We ran r2SCAN-L on Rh-site Cu (next to 3 Cr and 9 Rh) in CrRh3 (space group P-6m2, #187) (1 of 27 replaced) (remark: doubtful: it includes the strain energy of another functional's geometry) and found that its substitution energy is 0.74 eV. We ran MS-PBEl on Al-site Si in ZnCrAlS4 (space group Imma, #74) (1 of 4 replaced) (remark: doubtful: it includes the strain energy of another functional's geometry) and found that its substitution energy is 2.52 eV. We ran LDA on Zn-site Ta in stannite Cu2ZnGeTe4 (1 of 4 replaced) (remark: doubtful: it includes the strain energy of another functional's geometry) and found that its substitution energy is 1.98 eV. When Hg-site Zn in Pd5HgP (space group P4/mmm, #123) (1 of 4 replaced) is calculated with LDA (remark: doubtful: it includes the strain energy of another functional's geometry), the substitution energy is -0.37 eV. When Sr substituting for Ca in Ca2CoTeO6 (space group P21/c) (1 in 8) is calculated with r²SCAN, the substitution energy is 0.28 eV. We ran MS1 on Si-site Ir in CrB-type ScSi (space group Cmcm, #63) (1 of 14 replaced) (remark: doubtful: it includes the strain energy of another functional's geometry) and found that its substitution energy is -0.05 eV. When Se-site P in Cd3Se2Te (space group Imm2, #44) (1 of 10 replaced) is calculated with HSE (remark: doubtful: it includes the strain energy of another functional's geometry), the substitution energy is 2.57 eV. When Si-site Ge in Sc4Si3 (space group I-43d, #220) (1 of 12 replaced) is calculated with GGA-PBEsol, the substitution energy is -0.28 eV. When Ge-site Al (site 2 of 2) in La5Ge2Te (space group Fmmm, #69) (1 of 8 replaced) is calculated with HSE, the substitution energy is 1.16 eV. We ran HSE on Hf-site Ga in Hf2Si (space group I4/mcm, #140) (1 of 16 replaced) and found that its substitution energy is 1.85 eV. When Mn-site Co in MnNi3 (space group P63/mmc, #194) (1 of 6 replaced) is calculated with AM05 (remark: doubtful: it includes the strain energy of another functional's geometry), the substitution energy is -0.04 eV. When Pt-site Mg in Cu3Au-type VPt3 (1 of 24 replaced) is calculated with MACE-MPA-0 (machine-learned potential), the substitution energy is -0.08 eV. We ran HSE on S substituting for N in Yb2CN2O2 (space group P-3m1) (1 in 8) (remark: doubtful: it includes the strain energy of another functional's geometry) and found that its substitution energy is -0.45 eV. We ran r2SCAN+D4 on Cd-site Al (site 1 of 3) in Cd3HgZn2S6 (space group P3m1, #156) (1 of 12 replaced) and found that its substitution energy is -0.01 eV. When Rb-site Cs in Rb2NaHgF6 (space group I4/m, #87) (1 of 6 replaced) is calculated with HSE, the substitution energy is -0.01 eV. When Au substituting for Pd in Sr2Pd (space group I4/mmm) (1 in 9) is calculated with SOGGA (remark: doubtful: it includes the strain energy of another functional's geometry), the substitution energy is -0.37 eV. We ran r²SCAN on Co-site W (6-fold site) in Hf4Co7Ge6 (space group Im-3m, #229) (1 of 14 replaced) and found that its substitution energy is 0.52 eV. When S substituting for O (site 2 of 3) in BaSiO3 (space group P212121) (1 in 24) is calculated with r²SCAN, the substitution energy is 2.93 eV. We ran SevenNet-l3i5 (machine-learned potential) on Zr-site Gd in ZrO2 (space group P42/nmc, #137) (1 of 8 replaced) and found that its substitution energy is 1.90 eV. We ran r2SCAN+SOC on Ir substituting for Si in TaSi2 (space group P3112) (1 in 18) and found that its substitution energy is 1.03 eV. We ran r2SCAN+rVV10 on Sn-site Te in romarchite (SnO) (1 of 16 replaced) (remark: doubtful) and found that its substitution energy is 3.61 eV. We ran HSE on Mo-site Sc (site 1 of 3) in Mo3SnS7Te (space group P3m1, #156) (1 of 9 replaced) (remark: doubtful: it includes the strain energy of another functional's geometry) and found that its substitution energy is -0.81 eV. When Pt-site Co in PtPdCuSn (space group I-4m2, #119) (1 of 8 replaced) is calculated with GGA-PBEsol (remark: doubtful), the substitution energy is 0.91 eV. When Cd-site In in K2CdAsH (space group P21/m, #11) (1 of 8 replaced) is calculated with MACE-MPA-0 (machine-learned potential), the substitution energy is 0.26 eV. We ran GGA-PBEsol on Ge-site Au (6-fold site) in Ge3N4 (space group I41/amd, #141) (1 of 12 replaced) and found that its substitution energy is 4.35 eV. We ran PET-MAD-S 1.6 (machine-learned potential) on Y-site Ca (15-fold site) in Y5AgZn2 (space group Fmmm, #69) (1 of 20 replaced) and found that its substitution energy is 0.18 eV. We ran HSE on Sc substituting for Zn in ilmenite-type ZnSnO3 (space group R-3) (1 in 8) (remark: doubtful: it includes the strain energy of another functional's geometry) and found that its substitution energy is -4.04 eV. When O-site N (6-fold site) in RbSr2BiO5 (space group Immm, #71) (1 of 20 replaced) is calculated with HSE (remark: doubtful: it includes the strain energy of another functional's geometry), the substitution energy is 5.10 eV. When Si-site Al (5-fold site) in Sr2Au4ZnSi3 (space group C222, #21) (1 of 9 replaced) is calculated with HSE, the substitution energy is -0.45 eV. When Ag-site Mg (next to 10 Ag and 2 Sn) in Ag5Sn (space group R32, #155) (1 of 20 replaced) is calculated with HSE (remark: doubtful), the substitution energy is -0.52 eV. When Ca-site Na in cubic antiperovskite Ca3GeO (1 of 24 replaced) is calculated with MS-PBEl (remark: doubtful: it includes the strain energy of another functional's geometry), the substitution energy is 0.81 eV. When Nb-site W in Ta2NbCN2 (space group P3m1, #156) (1 of 4 replaced) is calculated with GGA-PBEsol, the substitution energy is 0.47 eV.